Be2SnSiSbAs3 (space group P1)
functional: r2SCAN meta-GGA
density: 4.831 g/cm³
mean distance to the nearest neighbour: 2.344 Å
lattice constant a: 5.597 Å
lattice constant b: 5.604 Å
lattice constant c: 6.852 Å
mean distance from As to its 4 nearest neighbours: 2.397 Å

LiFe2P2 (space group Fmmm)
functional: DFT (PBEsol)
density: 4.844 g/cm³
mean distance to the nearest neighbour: 2.303 Å
mean distance from Li to its 16 nearest neighbours: 2.887 Å

La4NiPt5Mn2Si8 (space group Fmm2)
functional: r2SCAN meta-GGA
density: 8.883 g/cm³
mean distance to the nearest neighbour: 2.583 Å
lattice constant a: 8.427 Å
lattice constant b: 8.428 Å
lattice constant c: 20.26 Å
mean distance from Ni to its 4 nearest neighbours: 2.294 Å

OsHBr4Cl2 (space group P-1)
functional: HSE06+D3
density: 4.240 g/cm³
mean distance to the nearest neighbour: 2.094 Å
lattice constant a: 6.479 Å
lattice constant b: 6.479 Å
lattice constant c: 6.733 Å
mean distance from Br to its nearest neighbour: 2.060 Å

CuNi2Au3Ag3In6 (space group R3)
functional: r2SCAN meta-GGA
density: 10.27 g/cm³
mean distance to the nearest neighbour: 2.685 Å
lattice constant a: 7.766 Å
lattice constant c: 16.58 Å
mean distance from Ni to its 11 nearest neighbours: 2.817 Å
mean distance from Cu to its 11 nearest neighbours: 2.838 Å

TaW5As6 (space group Amm2)
functional: r2SCAN meta-GGA
density: 13.35 g/cm³
mean distance to the nearest neighbour: 2.581 Å
lattice constant a: 12.96 Å
lattice constant b: 3.274 Å
lattice constant c: 9.085 Å
mean distance from W to its 5 nearest neighbours: 2.612 Å

MnNiZn3Cd3 (space group Amm2)
functional: DFT (PBEsol)
density: 8.748 g/cm³
mean distance to the nearest neighbour: 2.710 Å
lattice constant a: 3.927 Å
lattice constant b: 8.006 Å
lattice constant c: 7.811 Å
mean distance from Zn to its 12 nearest neighbours: 2.782 Å

TaTi4Tl3 (space group Cmmm)
functional: DFT (PBEsol)
density: 11.19 g/cm³
mean distance to the nearest neighbour: 2.827 Å
lattice constant a: 6.492 Å
lattice constant b: 9.553 Å
lattice constant c: 4.717 Å
mean distance from Ti to its 12 nearest neighbours: 3.019 Å

SrCaBi2O6 (space group R3)
functional: DFT (PBEsol)
density: 6.960 g/cm³
mean distance to the nearest neighbour: 2.199 Å
lattice constant a: 6.015 Å
lattice constant c: 14.65 Å
mean distance from Sr to its 6 nearest neighbours: 2.644 Å
mean distance from Ca to its 6 nearest neighbours: 2.420 Å

AlB7Sb8 (space group Imm2)
functional: HSE06 hybrid DFT
density: 5.500 g/cm³
mean distance to the nearest neighbour: 2.284 Å
lattice constant a: 7.561 Å
lattice constant b: 9.201 Å
lattice constant c: 9.345 Å
mean distance from Al to its 4 nearest neighbours: 2.505 Å

Ti2NbWCu2 (space group P4mm)
functional: r2SCAN meta-GGA
density: 9.217 g/cm³
mean distance to the nearest neighbour: 2.656 Å
mean distance from W to its 14 nearest neighbours: 2.920 Å
mean distance from Nb to its 14 nearest neighbours: 2.943 Å

Hf8AlGa3N4 (space group R-3m)
functional: r2SCAN meta-GGA
density: 11.62 g/cm³
mean distance to the nearest neighbour: 2.395 Å
lattice constant a: 6.370 Å
lattice constant c: 20.99 Å
mean distance from Ga to its 12 nearest neighbours: 3.038 Å
mean distance from Al to its 12 nearest neighbours: 3.041 Å

Mg2HfTiP4 (space group P-1)
functional: r2SCAN meta-GGA
density: 4.619 g/cm³
mean distance to the nearest neighbour: 2.582 Å
mean distance from P to its 6 nearest neighbours: 2.619 Å

La4Zr3TiSi4 (space group I-42m)
functional: r2SCAN meta-GGA
density: 5.578 g/cm³
mean distance to the nearest neighbour: 2.910 Å
lattice constant a: 6.062 Å
lattice constant c: 16.03 Å
mean distance from Zr to its 8 nearest neighbours: 2.925 Å
mean distance from Ti to its 8 nearest neighbours: 2.897 Å

SrMg5Te5Se (space group Cm)
functional: HSE06 hybrid DFT
density: 4.772 g/cm³
mean distance to the nearest neighbour: 2.878 Å
lattice constant a: 7.324 Å
lattice constant b: 12.74 Å
lattice constant c: 7.309 Å
β of the conventional cell: 109.0 °

Hf3Sn5B4N4 (space group Cm)
functional: DFT (PBEsol)
density: 8.155 g/cm³
mean distance to the nearest neighbour: 2.115 Å
lattice constant a: 6.385 Å
lattice constant b: 6.109 Å
lattice constant c: 12.90 Å
β of the conventional cell: 96.06 °

HZO (space group I41/a)
functional: r2SCAN meta-GGA
density: 8.301 g/cm³
lattice constant a: 5.066 Å
lattice constant c: 10.40 Å

HfZrMoO6 (space group Cm)
functional: r2SCAN meta-GGA
density: 7.623 g/cm³
mean distance to the nearest neighbour: 2.069 Å
lattice constant a: 15.47 Å
lattice constant b: 3.313 Å
lattice constant c: 4.060 Å
β of the conventional cell: 104.9 °

Fe2Ir3RhPt3 (space group Cm)
functional: DFT (PBEsol)
remark: not the ground state
density: 18.43 g/cm³
mean distance to the nearest neighbour: 2.642 Å
lattice constant a: 8.450 Å
lattice constant b: 3.831 Å
lattice constant c: 8.053 Å
β of the conventional cell: 107.9 °

Zr3GaN (space group Cmcm)
functional: r2SCAN meta-GGA
density: 6.915 g/cm³
mean distance to the nearest neighbour: 2.383 Å
lattice constant a: 3.398 Å
lattice constant b: 11.42 Å
lattice constant c: 8.847 Å
mean distance from Ga to its 8 nearest neighbours: 2.872 Å

Fe4SiGe3 (space group Im-3m)
functional: r2SCAN meta-GGA
density: 8.624 g/cm³
mean distance to the nearest neighbour: 2.448 Å
lattice constant a: 5.654 Å
mean distance from Si to its 8 nearest neighbours: 2.448 Å
mean distance from Ge to its 8 nearest neighbours: 2.448 Å

CsKPb2Br6 (space group Amm2)
functional: r2SCAN meta-GGA
density: 4.803 g/cm³
mean distance to the nearest neighbour: 3.117 Å
lattice constant a: 11.37 Å
lattice constant b: 4.461 Å
lattice constant c: 14.54 Å
mean distance from Cs to its 8 nearest neighbours: 3.723 Å

Sc2CrCo3 (space group C2/m)
functional: DFT (PBEsol)
density: 6.618 g/cm³
mean distance to the nearest neighbour: 2.505 Å
mean distance from Cr to its 8 nearest neighbours: 2.566 Å

Cd4TeSe3 (space group P-43m)
functional: r2SCAN meta-GGA
density: 5.555 g/cm³
mean distance to the nearest neighbour: 2.689 Å
lattice constant a: 6.244 Å
mean distance from Se to its 4 nearest neighbours: 2.674 Å
mean distance from Te to its 4 nearest neighbours: 2.797 Å

Mo2As3P (space group P1)
functional: r2SCAN meta-GGA
density: 7.506 g/cm³
mean distance to the nearest neighbour: 2.400 Å
lattice constant a: 6.037 Å
lattice constant b: 6.168 Å
lattice constant c: 6.168 Å
mean distance from P to its nearest neighbour: 2.315 Å

TaNbNi2 (space group Imma)
functional: r2SCAN meta-GGA
density: 11.34 g/cm³
mean distance to the nearest neighbour: 2.571 Å
lattice constant a: 4.454 Å
lattice constant b: 4.454 Å
lattice constant c: 11.55 Å
mean distance from Ta to its 14 nearest neighbours: 2.875 Å

Tl4CdHgSi2Te8 (space group P-42m)
functional: HSE06 hybrid DFT
density: 7.001 g/cm³
mean distance to the nearest neighbour: 2.828 Å
lattice constant a: 8.567 Å
lattice constant c: 7.134 Å
mean distance from Hg to its 4 nearest neighbours: 2.868 Å
mean distance from Cd to its 4 nearest neighbours: 2.866 Å

SrLa2Cu3Ag3 (space group P-62m)
functional: r2SCAN meta-GGA
density: 6.968 g/cm³
mean distance to the nearest neighbour: 2.811 Å
lattice constant a: 7.850 Å
lattice constant c: 3.928 Å
mean distance from Cu to its 3 nearest neighbours: 2.617 Å
mean distance from Ag to its 3 nearest neighbours: 2.617 Å

BaCa2Pb (space group Cmcm)
functional: r2SCAN meta-GGA
density: 4.336 g/cm³
mean distance to the nearest neighbour: 3.391 Å
mean distance from Pb to its 9 nearest neighbours: 3.505 Å

Cd4SiGeSe8 (space group Amm2)
functional: r2SCAN meta-GGA
density: 4.923 g/cm³
mean distance to the nearest neighbour: 2.420 Å
lattice constant a: 8.735 Å
lattice constant b: 8.735 Å
lattice constant c: 10.45 Å
mean distance from Ge to its 4 nearest neighbours: 2.366 Å

Sb4Te3SeBr4 (space group P3m1)
functional: HSE06+D3
density: 5.374 g/cm³
mean distance to the nearest neighbour: 2.891 Å
lattice constant a: 8.269 Å
lattice constant c: 6.619 Å
mean distance from Te to its 3 nearest neighbours: 2.946 Å
mean distance from Se to its 3 nearest neighbours: 2.764 Å

Ba3AlInO6 (space group Cmcm)
functional: r2SCAN meta-GGA
density: 6.146 g/cm³
mean distance to the nearest neighbour: 2.144 Å
lattice constant a: 5.694 Å
lattice constant b: 21.67 Å
lattice constant c: 5.692 Å
mean distance from In to its 5 nearest neighbours: 2.153 Å